Computed values

Within transition-state theory on r²SCAN+rVV10, the reaction O-H* + Ru(tmm)(CO)3 → O-Ru(CO)3(tmm·H)* (Ru(tmm)(CO)3 = tricarbonyl(trimethylenemethane)ruthenium) at a full inhibitor layer of trimethoxy(propyl)silane (bound by Si(nPr)(OMe)3 + H* → SiC5H13O2* + CH4O; 2.8 per nm²), less one molecule per cell, on amorphous SiO2 surface with an OH density of 4.1 nm⁻² (lateral cell area 1.45 nm², under 10 Pa of gas) (remark: not checked against measurements; an unconfirmed saddle; one patch of a glass that a learned potential made; the slab has a lower form; with estimated vibrations) is found to have a Arrhenius activation energy of the reaction from the adsorbed state (250 °C) of 1.36 eV, a log10 of the prefactor of the reaction from the adsorbed state in s⁻¹ (250 °C) of 12.1, a log10 of the rate constant of the reaction from the adsorbed state in s⁻¹ (250 °C) of -1.0, a log10 of the reverse rate constant in s⁻¹ (250 °C) of 4.4 and a log10 of the forward rate per site in s⁻¹, ignoring the reverse reaction (250 °C) of -7.4.